Computed values

the gas-phase reaction Ge(OH) → Ge + OH was studied in ωB97M-V//PBE0-D3(BJ) (remark: not checked against measurements), where its bond dissociation enthalpy at 298 K equals 404.6 kJ mol⁻¹, its free energy change ΔG for the reaction at 298 K, 1 bar equals 375 kJ mol⁻¹, its free energy change ΔG for the reaction at 500 K, 1 bar equals 354 kJ mol⁻¹ and its free energy change ΔG for the reaction at 700 K, 1 bar equals 332 kJ mol⁻¹.
the gas-phase reaction Rh(acac)(cod) → Rh(cod) + acac (acac: acetylacetonato, cod: 1,5-cyclooctadiene) was studied in ωB97M-V//PBE0-D3(BJ) (remark: not checked against measurements), where its bond dissociation enthalpy at 298 K equals 417.1 kJ mol⁻¹, its free energy change ΔG for the reaction at 298 K, 1 bar equals 349 kJ mol⁻¹, its free energy change ΔG for the reaction at 500 K, 1 bar equals 302 kJ mol⁻¹ and its free energy change ΔG for the reaction at 700 K, 1 bar equals 254 kJ mol⁻¹.
Within PBE0-D3(BJ), the gas-phase reaction WOCl4(SMe2) → WOCl4 + Me2S (remark: this method missed its lab check) is found to have a bond dissociation enthalpy at 298 K of 71.4 kJ mol⁻¹ and a reaction entropy at 298 K and 1 bar of 160 J/(mol K).
Within ωB97M(2)//PBE0-D3(BJ), the gas-phase reaction Ti(NH2)2(NMe2)2 → Ti(NH2)(NMe2)2 + NH2 (remark: not checked against measurements) is found to have a bond dissociation enthalpy at 298 K of 376.4 kJ mol⁻¹.